* (-111)-oriented monoclinic HfO2 after surface hydroxylation (2.3 × 10¹⁴ terminal and 2.3 × 10¹⁴ bridging OH groups/cm²), O atom (in C5MoO5; bonded to C; O-C 1.15 Å) of the adsorbed product of the step Mo(CO)6 → Mo(CO)5* + CO, adsorbed at an areal density of 0.76/nm²: HSE06 ΔSCF on r2SCAN+rVV10 geometries (remark: not checked against measurements; the product may have lower forms) core-level O 1s binding-energy shift (relative to O bonded to C in gaseous hexacarbonylmolybdenum) -2.02 eV
* La-doped HfO2/SiO2 on Si(001), O atom (bonded to 2 Si at 1.65 to 1.68 Å with an angle of 131°; 3.2 Å from the defect's centre; 1.4 Å into the amorphous SiO2 from the Si/SiO2 interface at the channel's upper face) at a Si dangling bond (backed by three Si) (charge 0; spin moment 1 μB; 0.7 Å into the Si from the Si/SiO2 interface at the channel's upper face) in a stack: HSE06 ΔSCF (remark: atoms' shifts narrowly missed their lab check; one small model of the interface; the mean of any spin-split line) core-level O 1s binding-energy shift (relative to the same atom without the defect) -0.04 eV
* IGZO in No. 10, Ga_Zn-Li_Zn pair, Ga and Zn ordered in rows, charge 0, atom: O with 2 Ga at 1.87 to 2.04 Å, 1 Zn at 1.96 Å and 1 Li at 1.97 Å, 2.0 Å from the defect: r2SCAN ΔSCF (remark: such values missed their lab check) core-level O 1s binding-energy shift (relative to the same site in the perfect crystal) -0.36 eV, core-level O 1s binding-energy shift (relative to the mean over O's sites in the perfect crystal) -0.29 eV, initial-state part of the O 1s shift (relative to the same site in the perfect crystal) -0.46 eV, final-state (screening) part of the O 1s shift (relative to the same site in the perfect crystal) 0.10 eV
* magnesium oxide, Va_O defect, charge +2, atom: O with 6 Mg at 2.06 to 2.19 Å, 2.9 Å from the defect: HSE06 ΔSCF on r2SCAN geometries (remark: such values missed their lab check) core-level O 1s binding-energy shift (relative to the perfect crystal) 0.89 eV
* amorphous HfO2 on amorphous InGaZnO4, O atom (bonded to 3 In at 2.08 to 2.29 Å; 2.6 Å from the defect's centre; 4.2 Å into the amorphous InGaZnO4 from the interface) at an O vacancy (charge 0; 5.2 Å into the amorphous InGaZnO4 from the interface) in a stack: r2SCAN ΔSCF on HSE06 geometries (remark: atoms' shifts narrowly missed their lab check; one small model of the interface) core-level O 1s binding-energy shift (relative to the same atom without the defect) -0.12 eV
* α-quartz silica in No. 154, Sn_Si-Va_O pair, charge 0, atom: O with 1 Si at 1.60 Å and 1 Sn at 1.97 Å, 2.0 Å from the defect: r2SCAN ΔSCF (remark: such values missed their lab check) core-level O 1s binding-energy shift (relative to the perfect crystal) -1.29 eV, initial-state part of the O 1s shift (relative to the perfect crystal) -0.59 eV, final-state (screening) part of the O 1s shift (relative to the perfect crystal) -0.70 eV
* amorphous 10:1:1 indium-gallium-zinc oxide, O atom (neighbours In at 2.13 Å (which has 6 O), In at 2.16 Å (5 O), In at 2.16 Å (6 O), In at 2.23 Å (5 O); 2.61 Å from the defect) at interstitial H (charge -1; as H on metal; nearest metals In at 1.8 Å, In at 2.1 Å, In at 2.8 Å, In at 2.8 Å and In at 2.8 Å): HSE06 ΔSCF on r2SCAN geometries (remark: not checked against measurements; a learned potential made the glass; usually not the lowest form at this charge; without the cell's charged background, about 0.2 eV higher per unit of positive charge) core-level O 1s binding-energy shift (relative to its element's mean in the defect-free film) 0.09 eV
* amorphous In-Zn mixed oxide with a molar In-to-Zn ratio of 5:1, O atom (neighbours Zn at 2.00 Å (which has 4 O), In at 2.11 Å (5 O), In at 2.19 Å (5 O), In at 2.40 Å (6 O); 3.39 Å from the defect) at an O vacancy holding one H (charge +1; as H on metal; the missing O was bonded to 4 In and 1 Zn; nearest metals Zn at 1.9 Å, In at 2.4 Å, In at 2.6 Å, In at 2.8 Å and In at 2.8 Å): LAK ΔSCF on r2SCAN geometries (remark: not checked against measurements; a learned potential made the glass; without the cell's charged background, about 0.2 eV higher per unit of positive charge) core-level O 1s binding-energy shift (relative to its element's mean in the defect-free film) 0.28 eV
* GeO2 on Ge(001), O atom (bonded to 1 H at 0.96 Å and 1 Ge at 1.74 Å with an angle of 116°; 4.9 Å into the amorphous GeO2 from the interface) in a stack: r2SCAN ΔSCF on HSE06 geometries (remark: atoms' shifts narrowly missed their lab check; one small model of the interface) core-level O 1s binding-energy shift (relative to the mean line inside the amorphous GeO2) 0.54 eV
* amorphous 5:1:6 indium-gallium-zinc oxide, O atom (neighbours Ga at 1.88 Å (which has 4 O), Zn at 2.02 Å (4 O), In at 2.15 Å (6 O), Zn at 2.19 Å (5 O)), pristine structure from quench run 2: HSE06 ΔSCF on r2SCAN geometries (remark: not checked against measurements; a learned potential made the glass) core-level O 1s binding-energy shift (relative to its element's mean in the defect-free film) 0.21 eV
* amorphous 1:1:2 indium-gallium-zinc oxide, O atom (neighbours Ga at 1.86 Å (which has 4 O), Zn at 1.91 Å (4 O), In at 2.13 Å (3 O); 3.41 Å from the defect) at an O vacancy (charge 0; the missing O was bonded to 1 In, 1 Ga and 2 Zn; nearest metals In at 1.5 Å, Zn at 2.2 Å, Zn at 2.3 Å, Ga at 2.7 Å and Zn at 3.5 Å): LAK ΔSCF on r2SCAN geometries (remark: not checked against measurements; a learned potential made the glass) core-level O 1s binding-energy shift (relative to its element's mean in the defect-free film) -0.48 eV
* amorphous 3:1:2 indium-gallium-zinc oxide, O atom (neighbours Ga at 1.86 Å (which has 4 O), Ga at 1.96 Å (4 O), In at 2.27 Å (5 O), In at 2.57 Å (6 O); 2.08 Å from the defect) at an O vacancy (charge 0; the missing O was bonded to 1 In, 2 Ga and 1 Zn; nearest metals In at 1.7 Å, Ga at 2.0 Å, Zn at 2.1 Å, Ga at 2.2 Å and In at 3.7 Å): r2SCAN ΔSCF (remark: not checked against measurements; a learned potential made the glass; it may ionize in a larger cell) core-level O 1s binding-energy shift (relative to its element's mean in the defect-free film) 0.28 eV
* m-phase HfO2(010) film between TiN(001) contacts with 3.7 added oxygen atoms per square nanometer, O atom (bonded to 1 Ti at 1.94 Å and 2 Hf at 2.02 to 2.29 Å; 5.2 Å from the defect's centre; 2.0 Å into the monoclinic HfO2(010) from the electrode's outer plane) at an O vacancy (4.3 Å into the monoclinic HfO2(010) from the electrode's outer plane) in a stack: PBEsol ΔSCF on r2SCAN geometries (remark: atoms' shifts narrowly missed their lab check; one small model of the interface; includes a wider rearrangement of the stack) core-level O 1s binding-energy shift (relative to the same atom without the defect) 0.39 eV, initial-state part of the O 1s shift (relative to the same atom without the defect) 0.25 eV, final-state (screening) part of the O 1s shift (relative to the same atom without the defect) 0.14 eV
* SiO2-on-silicon system with (110) substrate orientation, O atom (bonded to 2 Si at 1.61 to 1.64 Å with an angle of 153°; 0.4 Å into the amorphous SiO2 from the interface) in a stack: HSE06 ΔSCF (remark: atoms' shifts narrowly missed their lab check; one small model of the interface) core-level O 1s binding-energy shift (relative to the mean line inside the amorphous SiO2) -0.95 eV
* hydroxylated hexagonal La2O3(0001) with a surface OH concentration of 10.0 × 10¹⁴ cm⁻², surface O atom (bonded to H and 2 La, and to Mo of the adsorbate; donating an H bond to O; 0.3 Å below the adsorbate-free surface's top heavy atom) beside the adsorbed product of the step O-H* + MoO2Cl2 → O-MoO2Cl* + HCl, adsorbed at an areal density of 0.83/nm²: HSE06 ΔSCF on r2SCAN+rVV10 geometries (remark: its lab check passed, but had no case like this; one of several forms of this termination; the surface is metastable, as it has a lower form; the substrate's O line converged slowly; the product may have lower forms; a little less sure, as it converged slowly) core-level O 1s binding-energy shift (relative to the substrate's own line) 3.32 eV
* hydrogen-passivated Si(100)-2×1 surface with a single H on every dimer atom, O atom (in C5H9O2; bonded to C, and to Si of the surface; accepting an H bond from O) of reacted acetylacetone (enol) (turned into C5H9O2 (with H from the slab, on Si)), adsorbed at an areal density of 0.85/nm²: r2SCAN ΔSCF on r2SCAN+rVV10 geometries (remark: not checked against measurements; other products may be lower) core-level O 1s binding-energy shift (relative to O bonded to C in gaseous Hacac) -0.88 eV, initial-state part of the O 1s shift (relative to O bonded to C in gaseous Hacac) 0.87 eV, final-state (screening) part of the O 1s shift (relative to O bonded to C in gaseous Hacac) -1.75 eV
* amorphous 1:1:4 indium-gallium-zinc oxide, O atom (neighbours Ga at 1.85 Å (which has 4 O), Zn at 1.90 Å (4 O), Zn at 1.97 Å (4 O)), pristine structure from quench run 2: HSE06 ΔSCF on r2SCAN geometries (remark: not checked against measurements; a learned potential made the glass) core-level O 1s binding-energy shift (relative to its element's mean in the defect-free film) 0.33 eV
* beta-gallium oxide in No. 12, vanadium on the Ga site, charge +2, on the Ga site with 4 O at 1.84 to 1.87 Å, atom: O with 1 V at 1.73 Å and 2 Ga at 1.93 to 2.12 Å, 1.7 Å from the defect: r2SCAN ΔSCF (remark: such values missed their lab check) core-level O 1s binding-energy shift (relative to the same site in the perfect crystal) 1.44 eV, core-level O 1s binding-energy shift (relative to the mean over O's sites in the perfect crystal) 1.56 eV, initial-state part of the O 1s shift (relative to the same site in the perfect crystal) 2.05 eV, final-state (screening) part of the O 1s shift (relative to the same site in the perfect crystal) -0.61 eV
* amorphous Ga-Zn mixed oxide with a molar Ga-to-Zn ratio of 1:2, O atom (neighbours Ga at 1.81 Å (which has 4 O), Zn at 1.91 Å (4 O), Zn at 1.93 Å (4 O); 2.6 Å from the defect) at interstitial H (charge -1; as H on metal; nearest metals Zn at 1.6 Å, Zn at 1.8 Å, Zn at 2.8 Å, Zn at 3.2 Å and Ga at 3.3 Å): HSE06 ΔSCF on r2SCAN geometries (remark: not checked against measurements; a learned potential made the glass; usually not the lowest form at this charge; includes a lasting rearrangement of the glass; without the cell's charged background, about 0.2 eV higher per unit of positive charge) core-level O 1s binding-energy shift (relative to its element's mean in the defect-free film) 0.12 eV
* amorphous 2:1:2 indium-gallium-zinc oxide, O atom (neighbours Zn at 1.99 Å (which has 4 O), In at 2.05 Å (4 O), In at 2.12 Å (5 O), Zn at 2.12 Å (4 O); 3.0 Å from the defect) at an O vacancy (charge 0; the missing O was bonded to 1 In, 1 Ga and 1 Zn; nearest metals Ga at 1.6 Å, Zn at 1.6 Å, In at 2.0 Å, In at 3.5 Å and Ga at 3.6 Å): HSE06 ΔSCF on r2SCAN geometries (remark: not checked against measurements; a learned potential made the glass) core-level O 1s binding-energy shift (relative to its element's mean in the defect-free film) -0.28 eV
* amorphous 1:4:1 indium-gallium-zinc oxide, O atom (of a hydroxyl; neighbours Ga at 1.92 Å (which has 5 O), Ga at 2.02 Å (4 O); H at 0.969 Å; 0.97 Å from the defect) at interstitial H (charge -1; as a hydroxyl; nearest metals Ga at 2.4 Å, Ga at 2.5 Å, Ga at 2.9 Å, In at 3.1 Å and Ga at 3.3 Å): r2SCAN ΔSCF (remark: a learned potential made the glass; metals trap two of the electrons, and in HSE06 such forms are almost never as stable as charge +1; without the cell's charged background, about 0.2 eV higher per unit of positive charge) core-level O 1s binding-energy shift (relative to its element's mean in the defect-free film) 0.54 eV
* amorphous 4:2:3 indium-gallium-zinc oxide, O atom (neighbours Zn at 2.00 Å (which has 4 O), Zn at 2.04 Å (4 O), Zn at 2.05 Å (4 O), In at 2.11 Å (4 O)), pristine structure from quench run 4: HSE06 ΔSCF on r2SCAN geometries (remark: not checked against measurements; a learned potential made the glass) core-level O 1s binding-energy shift (relative to its element's mean in the defect-free film) 0.22 eV
* amorphous Ga-Zn mixed oxide with a molar Ga-to-Zn ratio of 2:1, O atom (neighbours Zn at 1.88 Å (which has 4 O), Zn at 1.91 Å (4 O), Zn at 1.95 Å (5 O); 2.32 Å from the defect) at an O vacancy (charge 0; the missing O was bonded to 2 Ga and 2 Zn; nearest metals Ga at 1.4 Å, Ga at 1.6 Å, Zn at 2.1 Å, Zn at 2.6 Å and Ga at 3.4 Å): LAK ΔSCF on r2SCAN geometries (remark: not checked against measurements; a learned potential made the glass) core-level O 1s binding-energy shift (relative to its element's mean in the defect-free film) -1.37 eV
* amorphous 2:1:1 indium-gallium-zinc oxide, O atom (of a hydroxyl; neighbours Ga at 1.98 Å (which has 4 O), Zn at 2.26 Å (5 O), In at 2.28 Å (6 O); H at 1.016 Å; 1.02 Å from the defect) at interstitial H (charge +1; as a hydroxyl; nearest metals Ga at 2.3 Å, Zn at 2.5 Å, In at 2.7 Å, Ga at 2.7 Å and Zn at 2.8 Å): r2SCAN ΔSCF (remark: a learned potential made the glass; without the cell's charged background, about 0.2 eV higher per unit of positive charge) core-level O 1s binding-energy shift (relative to its element's mean in the defect-free film) 1.42 eV